crystal  space group  functional  cell volume per atom [Å³ per atom]
Hf2ZrS3Se3  P3m1  DFT (LDA)  22.0